DFT results

| formula | space group | theory | mean distance from the V site to its 4 nearest neighbours [Å] |
|---|---|---|---|
| Zn₄VPN₆ | Cm, #8 | hybrid DFT (HSE06) | 1.807 |